a-SiO2 with a surface OH coverage of 4.1 per nm², GaCl3 adsorbed on a full inhibitor layer of (dimethylamino)trimethylsilane (bound by SiMe3(NMe2) + H* → SiC3H9* + C2H7N; 2.8 per nm²), less one molecule per cell,, supercell area of 1.45 nm²
functional: r2SCAN+rVV10
remark: one patch of a glass that a learned potential made; the slab has a lower form
closest approach of the molecule's Ga to any surface O atom: 2.01 Å
Ga height of the precursor above the pristine layer's top heavy atom: -0.3 Å
net Bader charge of the adsorbed molecule: -0.08 e